1. AcBbA BcCaB → AcBbA CaAbC slide of an α-In2Se3-type Ga2Te3 bilayer, upper layer fourfold side down, lower fourfold side up, sites lettered from the bottom, anions in capitals: rev-vdW-DF2 (remark: not checked against measurements; a layer's own planes slip at some shifts, so it may keep its form only by symmetry) lattice parameter fixed to that of the isolated monolayer 4.119 Å
2. non-crystalline Ga2O3, O atom (bonded to 4 Ga; 3.82 Å from the defect) at interstitial H (charge +1; as a hydroxyl; nearest metals Ga at 2.4 Å, Ga at 2.5 Å, Ga at 2.8 Å, Ga at 3.0 Å and Ga at 3.1 Å): r2SCAN meta-GGA (remark: not checked against measurements; a learned potential made the glass; includes a lasting rearrangement of the glass; without the cell's charged background, about 0.2 eV higher per unit of positive charge; with the core hole its sign may differ) O 1s XPS binding energy shift (initial-state approximation) referenced to the mean of all O sites in the defect-free film -0.01 eV, O 1s binding energy shift without final-state effects, relative to the same atom in the absence of the defect 0.15 eV
3. wurtzite-structure AlN containing 25 at.% strontium and 25 at.% tin relative to total cations, stress-free, one quasi-random Al24Sr12Sn12N48 cell, lowest unconstrained path found for polarization reversal in 48 formula units: HSE06 on r²SCAN+rVV10 geometries calculated bandgap (at the transition state) 1.38 eV
4. zincblende ZnO with 4.17% Y and 2.08% charge-compensating vacancies on the cation sublattice, stress-free, one quasi-random Zn45Y2O48 cell: HSE06 on r²SCAN+rVV10 geometries (remark: not checked against measurements) energy above the wurtzite phase 28.9 meV per formula unit
5. otherwise clean AlN(10-10), reaction In(CH3)2* + H* → InCH3* + CH4(g) (elimination from an adsorbed fragment; the group's CH3 leaves with the other site's H) at two bonded surface atoms (Al-H and N-In(CH3)2), 1.23 nm² cell: RPBE//r²SCAN+rVV10 (remark: not checked against measurements; a higher saddle may lie on the way; the forward barrier counts from a state in which a bond has already changed; the saddle covers only a later part of the step; the surface rearranged as it relaxed) ETS − EIS (activation barrier from the start of the path) 1.50 eV
6. Cd adatom on a free-standing 1T-HfS2 monolayer containing a single top-layer S vacancy, at the transition state for passing through: r²SCAN+rVV10 (remark: the spin state depends on the k-mesh) Hirshfeld spin moment of Cd 0.00 μ_B, total magnetic moment 0.0 μ_B
7. bare Al(111), ordered monolayer of the thiol C8H18S (R-SH → RS* + ½ H2, R = octyl): BEEF-vdW on rev-vdW-DF2 geometries (remark: not checked against measurements; a thicker slab binds a little more weakly; a small difference, which magnifies errors) incremental reaction energy per added molecule (3.63 → 4.15 nm⁻², negative if exothermic) -0.9 eV, incremental reaction energy per added molecule (4.15 → 4.84 nm⁻², negative if exothermic) -0.6 eV
8. 4H-SiC, Pd dopant on a Si site, 4H polytype, charge +1, spin 1/2, on the hexagonal site of Si, about C3v symmetry, nucleus: C with 3 Si at 1.88 to 1.90 Å and 1 Pd at 2.02 Å, 3.38 Å from the atom with the most spin, mean of 3 alike: PBEsol on HSE06 geometries A_iso(¹³C) 2.61 MHz, dipolar part of the ¹³C hyperfine interaction, (A∥ − A_iso)/2 5.01 MHz, spin density integrated over the atom's Voronoi cell 0.052 electrons
9. otherwise clean InN(10-10), reaction H2O(g) + H* → OH* + H2(g) (exchange with a surface group; the molecule's H atom bonds to the surface group's H atom, and the rest of the molecule stays on the surface) at a surface In atom, 1.61 nm² cell: r²SCAN+rVV10 ΔZPE‡ (transition state minus adsorbed state) -0.11 eV, zero-point vibrational energy (ZPVE) correction to the TS energy, relative to the separated reactants -0.01 eV, ZPE(adsorbed state before reaction) − ZPE(separated reactants) 0.10 eV, zero-point vibrational contribution to the energy of reaction, from isolated reactants to isolated products -0.11 eV
10. bare, unpassivated amorphous Al2O3, C atom (bonded to 3 H and In; one of 2 alike) of intact adsorbed InMe3, coverage 0.90 per nm²: r²SCAN on r²SCAN+rVV10 geometries (remark: one small patch, and a learned potential made the glass; partly dissociated, with a bond stretched by over 18%; at best metastable, as a reacted form is lower) C Bader charge (ground state) -0.39 e, final-state Bader charge of C, including the core-hole charge -1.22 e, number of electrons gained by the adsorbate on core-hole formation from Bader analysis, which overestimates the charge transfer 0.09, highest minus lowest initial-state C 1s core-level shift (CLS) among like atoms 0.18 eV
11. amorphous indium gallium oxide with an atomic In:Ga ratio of 1:5, O atom (bonded to 1 In and 2 Ga; 3.40 Å from the defect) at an O vacancy holding two H (charge +2; as one H on metal and a hydroxyl; the missing O was bonded to 3 Ga; nearest metals Ga at 1.9 Å, Ga at 1.9 Å, Ga at 3.1 Å, Ga at 3.8 Å and Ga at 3.9 Å): r2SCAN meta-GGA (remark: not checked against measurements; a learned potential made the glass; without the cell's charged background, about 0.2 eV higher per unit of positive charge; with the core hole its sign may differ) O 1s XPS binding energy shift (initial-state approximation) referenced to the mean of all O sites in the defect-free film 0.62 eV, O 1s binding energy shift without final-state effects, relative to the same atom in the absence of the defect 0.27 eV
12. thermal ALD of Ni2Si on Ni-terminated δ-Ni2Si(100) (b < a < c setting) using Ni(PF3)4 followed by SiH3CH3, doses: 10 Pa for 2 s then 100 Pa for 10 s, with 5 s purges: a mean-field microkinetic model on rev-vdW-DF2 (worse than guessing on published processes) (remark: this model missed its lab check; growth from the precursor alone may be false; saturation is unsure, as dense layers rebuild the surface; no growth of Ni2Si, with solid C favoured; that may be false, as this functional puts deposition too far uphill) net Ni loading per cycle at T = 400 °C 0.00 atoms/nm², net Si loading per cycle at T = 400 °C 0.00 atoms/nm²